Calculated properties

We ran ωB97X-D3(BJ) on gaseous Ni(MeCp)2 (name: bis(methylcyclopentadienyl)nickel) and found that its minimum center–ligand bond length r(Ni–C) is 2.184 Å, its maximum Ni–C distance (central atom to ligand) is 2.197 Å and its MeCp-Ni-MeCp angle is 177 degrees.

When gaseous Ni(C2H4)(CO)3⁺ (doublet, cation of: tricarbonyl(ethylene)nickel) is calculated with ωB97X-D3(BJ), the minimum center–ligand bond length r(Ni–C) is 1.972 Å, the maximum Ni–C distance (central atom to ligand) is 2.293 Å, the smallest C–Ni–C valence angle is 99 °, the maximum C-Ni-C angle is 118 °, the smallest C-Ni-C2H4 angle is 104 degrees and the largest C-Ni-C2H4 angle is 116 degrees.

When gaseous Ni(CO)4⁻ (doublet, anion of: tetracarbonylnickel) is calculated with ωB97X-D3(BJ) (remark: the ion is at best metastable), the minimum center–ligand bond length r(Ni–C) is 1.779 Å, the maximum Ni–C distance (central atom to ligand) is 2.117 Å, the smallest C–Ni–C valence angle is 97 ° and the maximum C-Ni-C angle is 117 °.

We ran ωB97X-D3(BJ) on gaseous Ni(EtCp)(OH) (name: (ethylcyclopentadienyl)(hydroxo)nickel) and found that its minimum center–ligand bond length r(Ni–C) is 2.148 Å, its maximum Ni–C distance (central atom to ligand) is 2.177 Å, its Ni–O distance is 1.764 Å and its EtCp-Ni-O angle is 164 degrees.

When gaseous Ni(CO)2(PMe3)⁺ (doublet, cation of: dicarbonyl(trimethylphosphine)nickel) is calculated with ωB97X-D3(BJ), the minimum center–ligand bond length r(Ni–C) is 1.927 Å, the maximum Ni–C distance (central atom to ligand) is 1.941 Å, the Ni–P distance is 2.284 Å, the angle C-Ni-C is 102 °, the smallest C–Ni–P bond angle is 103 ° and the maximum C-Ni-P angle is 155 °.

When gaseous Ni(CO)2(OH2)⁻ (doublet, in loosely held pieces, anion of: aquadicarbonylnickel) is calculated with ωB97X-D3(BJ), the shortest Ni–C interatomic distance is 1.759 Å.

When gaseous Ni(CO)3(CNMe)⁺ (doublet, cation of: tricarbonyl(methyl isocyanide)nickel) is calculated with ωB97X-D3(BJ), the minimum center–ligand bond length r(Ni–C) is 1.970 Å, the maximum Ni–C distance (central atom to ligand) is 1.989 Å, the smallest C–Ni–C valence angle is 100 ° and the maximum C-Ni-C angle is 135 °.

We ran ωB97X-D3(BJ) on gaseous Ni(EtCp)2⁺ (doublet, cation of: bis(ethylcyclopentadienyl)nickel) and found that its minimum center–ligand bond length r(Ni–C) is 2.067 Å, its maximum Ni–C distance (central atom to ligand) is 2.124 Å and its EtCp-Ni-EtCp angle is 179 degrees.

When gaseous Ni(CO)3(py)⁺ (doublet, cation of: tricarbonyl(pyridine)nickel) is calculated with ωB97X-D3(BJ), the minimum center–ligand bond length r(Ni–C) is 1.962 Å, the maximum Ni–C distance (central atom to ligand) is 1.968 Å, the Ni–N distance is 2.021 Å, the smallest C–Ni–C valence angle is 100 °, the maximum C-Ni-C angle is 116 ° and the smallest C–Ni–N bond angle is 102 °.

We ran ωB97X-D3(BJ) on gaseous Ni(EtCp) (name: (ethylcyclopentadienyl)nickel) and found that its minimum center–ligand bond length r(Ni–C) is 2.132 Å and its maximum Ni–C distance (central atom to ligand) is 2.164 Å.

We ran ωB97X-D3(BJ) on gaseous Ni(MeCp)⁺ (triplet, cation of: (methylcyclopentadienyl)nickel) (remark: a ground state's spin is unsure) and found that its minimum center–ligand bond length r(Ni–C) is 2.134 Å and its maximum Ni–C distance (central atom to ligand) is 2.165 Å.

We ran ωB97X-D3(BJ) on gaseous NiCp(OH)⁺ (doublet, cation of: (cyclopentadienyl)(hydroxo)nickel) and found that its minimum center–ligand bond length r(Ni–C) is 2.017 Å, its maximum Ni–C distance (central atom to ligand) is 2.156 Å, its Ni–O distance is 1.684 Å and its ∠(Cp_cent–Ni–O) is 152 °.